Calculated properties

Compound  Space group  Case  Functional  Remark  Result
amorphous HfO₂ on an amorphous SiO₂ substrate  -  added O atom (bonded to 1 Si at 1.60 Å and 1 Hf at 1.96 Å with an angle of 128°; 1.4 Å into the amorphous SiO2 from the interface) at interstitial O (charge -2; 1.4 Å into the amorphous SiO2 from the interface) in a stack  PBEsol ΔSCF on HSE06 geometries  atoms' shifts narrowly missed their lab check; one small model of the interface; includes a wider rearrangement of the stack; includes this model's interface dipole  O 1s BE shift (reference: mean peak position inside the amorphous HfO₂, defect absent) 0.31 eV; ΔE_init(O 1s) relative to the mean binding energy inside defect-free a-HfO₂ -0.55 eV; O 1s binding energy shift arising from final-state effects, relative to the average line inside the amorphous HfO₂ in the absence of the defect 0.86 eV
amorphous SiO₂ surface bearing 4.1 OH groups per nm²  -  reaction O-H* + SiH(NMe2)3 → O-SiH(NMe2)2* + HNMe2 (first ligand exchange), A = 1.45 nm² per surface cell  ωB97M-V//r2SCAN+rVV10  r2SCAN+rVV10 missed its lab check on barriers; a higher saddle may lie on the way; a lower path may exist; one patch of a glass that a learned potential made; the saddle covers only a later part of the step; the saddle covers only part of the step  reverse activation energy from the adsorbed products 0.61 eV
beryllium- and zirconium-codoped wurtzite AlN, with 4.17% and 4.17% of cation sites occupied, respectively  -  stress-free, single Al₄₄Be₂Zr₂N₄₈ special quasirandom structure, collective polarization reversal through the hexagonal-BN-like intermediate  GGA-PBEsol  not checked against measurements  energy barrier to polarisation reversal, ΔEb 169.8 meV per formula unit; energy of the switched state relative to the initial state, with the dopant sites unchanged -0.6 meV per formula unit; spontaneous polarization Ps (half the switched charge along c) 131.0 μC/cm²
LaCl₃(thf) → LaCl₂(thf) + Cl in the gas phase  -  thf: tetrahydrofuran  PBE0-D3(BJ)//ωB97X-D3(BJ)  not checked against measurements  bond strength (BDE, 0 K) 5.53 eV
H diffusion along the Σ7 (0001) twist grain boundary in hcp Ru  -  -  r²SCAN  this method missed its lab check  H_i migration barrier, [31̄2̄0] direction 0.60 eV; H_i migration barrier, [1̄54̄0] direction 0.60 eV
gas-phase dissociative ionization e⁻ + GaCl2(SMe) → GaCl2 + SMe⁺ (rearranged) + 2 e⁻  -  -  ωB97M-V//ωB97X-D3(BJ)  not checked against measurements  thermochemical onset at 0 K 11.10 eV
surface reaction H₂(ads) → 2 H(ads) on Rh(211) with 2.2 preadsorbed EtCp ligands per nm²  -  in-plane cell area 1.78 nm²  optB88-vdW//rev-vdW-DF2  the same calculation in rev-vdW-DF2 missed its lab check on clean surfaces' barriers; the layer rearranges into a higher form than its reference, and a lower one may exist; the search may have missed a lower arrangement of the layer  Ea,rev (from separately adsorbed products) 0.85 eV; transition-state energy referenced to the vapor-phase reactant -0.03 eV
diamond cubic silicon  Fd3̄m  In–S complex (InSi–SSi), charge 0, spin 1/2, about C3v symmetry, nucleus: Si with 4 Si at 2.35 to 2.36 Å, 5.86 Å from the atom with the most spin, mean of 3 alike  PBEsol on HSE06 geometries  probably depends on the cell's size  local spin population from Voronoi analysis 0.005 electrons
SiH₂Cl₂ on mixed terminal-Cl/bridging-OH chlorinated α-Al₂O₃(0001) at 5.1 and 5.1 per nm² respectively  -  adsorbed as the whole molecule, 0.73 per square nanometre  rev-vdW-DF2//r2SCAN+rVV10  not checked against measurements  Ead (negative values indicate attraction to the surface) -0.18 eV
hexagonal TaN (tantalum nitride)  P6̄m2  vacancy-mediated migration of La, substituting for Ta, as a complex with a vacant Ta site  r²SCAN  a structure wasn't relaxed in its final electronic state  lanthanum Bader net charge in the minimum-energy state 1.42 e; local magnetic moment on La in the most stable configuration 0 μ_B; relaxation volume in the lowest-energy state 6.8 Å³; d_min(La-N) in the lowest-energy configuration 2.32 Å
OH⁻-induced splitting of SnF₃-OSn(OH)₃ (SnO₂ model cluster) at its Sn–O bond under aqueous conditions  -  extra explicit H2O: 3, etchant: 1 mol/L, reaction type: hydrolysis  r2SCAN-D4/SMD//B3LYP-D4  this method missed its lab check; includes the metal's uptake of water; the metal may hold too few waters; forms with a further bridge, which can be much lower, were left out  Gibbs free energy of association of the separated reactants into the reactant complex at 25 °C -255.7 kJ/mol; relative Gibbs free energy of the Sn–O cleavage TS at 25 °C (separated reactants = 0) -182.6 kJ/mol; ΔG(separated reactants → product complex) at 25 °C -214.2 kJ/mol
electron-impact ionization of gaseous YCl₃(py) releasing the atomic ion Cl⁺ and leaving neutral YCl₂(py), with 2 outgoing electrons  -  py: pyridine  ωB97M-V//ωB97X-D3(BJ)  not checked against measurements  thermochemical onset at 0 K 18.21 eV